Calculated properties

Crystal & Symmetry & Case & Theory & Calculated E_gap [eV] & observed \\
\hline
HfSiC2 & P-4m2 & -0.75% biaxial strain in the (001) plane & LDA (VWN) & 0.00 & - \\
Sb2Al2P3As & P3m1 & - & DFT (LDA) & 0.00 & - \\
ZnO & - & - & r2SCAN+rVV10 & 1.18 & band gap = 3.44 eV (0 K) \\
ordered Mg₀.₅Zn₀.₅O & R3̄m, no. 166 & +1.5% (112̄0) biaxial strain & PBE0@PBE & 4.93 & Mg0.5Zn0.5O (alloy): band gap = 4.5 eV (film, metastable solid solution) \\
MgZnSe2 & R-3m & -3.6% uniaxial strain along [0001] & DFT-PBE & 0.22 & - \\
alpha-MgH₂ & - & -0.5% strain applied along the [110] axis & SCAN & 4.28 & - \\
HfSiO4 & I41/amd & at 3 GPa & HSE06@PBE & 7.50 & HfSiO4 (amorphous) at ambient pressure: band gap = 6.0 eV \\
cubic Rb₃Sb & - & - & PBEsol+D3 & 0.49 & band gap = 1.0 eV (β) \\
CaZn2P2 & P-3m1 & -3% uniaxial strain along [0001] & HSE06@PBE & 1.33 & - \\
NaCl-type NaH & - & - & HSE06@PBE & 4.87 & - \\
rutile SnO₂ & - & +3% (001) biaxial strain & GW (G0W0@PBE) & 1.91 & unstrained SnO2 (rutile, P42/mnm): band gap = 3.7 eV \\
BeCdSSe & P3m1, no. 156 & (0001) plane strained biaxially by -3.6%, remaining dimensions unchanged & HSE06@PBE & 1.68 & - \\
CsCl-type RbBr & Pm3̄m, no. 221 & - & WC & 4.05 & RbBr (rock salt, Fm-3m): band gap = 7.2 eV (mostly low-temperature values) \\
NaCl-type CaSe & - & - & GW (G0W0@PBE) & 3.58 & band gap = 3.85 eV (NaCl type, single crystal, 2 K, indirect, X conduction band to Gamma valence band) \\
otavite (CdCO₃) & - & 12 GPa & PBE0@PBE & 5.97 & - \\
w-BN & P6₃mc, no. 186 & shear strain of +2.25% between the [112̄0] and [0001] directions & revPBE & 5.34 & unstrained BN (hexagonal, P63/mmc): band gap = 6.4 eV (approximate) \\
CaC₂-I & I4/mmm, no. 139 & -3% strain applied along the [110] axis & PBE0@PBE & 3.20 & - \\
ordered Mg₀.₅Cd₀.₅O & P4/mmm, no. 123 & - & hybrid DFT (HSE06) & 1.88 & - \\
ordered Cs₀.₂₅K₀.₇₅H & Pm3̄m, no. 221 & - & HSE06@PBE & 3.52 & - \\
wurtzite SiC & - & - & HSE06@PBE & 3.20 & band gap = 3.2 eV (2H) \\
wurtzite CdSe & P6₃mc, no. 186 & - & DFT (r2SCAN) & 1.09 & band gap = 1.7 eV (hexagonal) \\
MoSiAs & P4/nmm, no. 129 & - & DFT (r2SCAN) & 0.00 & - \\
GaP & - & -3% (111) biaxial strain & DFT (LDA) & 1.09 & GaP (F-43m): band gap = 2.3 eV (p-type) \\
TiF₂ & Fm3̄m, no. 225 & - & DFT (r2SCAN) & 1.22 & - \\